| Crystal | Case | Functional | Remark | Bond length d(O-O) [Å] | Highest harmonic vibrational frequency of the defect atoms (host fixed) [cm-1] | ⟨q_Bader⟩ of those O atoms [e] |
|---|---|---|---|---|---|---|
| an interstitial O2 molecule in amorphous InGaZnO4 of low density (5.24 g/cm³) | charge -1, as a superoxide ion, with O bonded to Zn at 2.02 Å, and O bonded to Zn at 2.04 Å, In at 2.45 Å | r2SCAN meta-GGA | a learned potential made the glass | 1.323 | 1193 | -0.38 |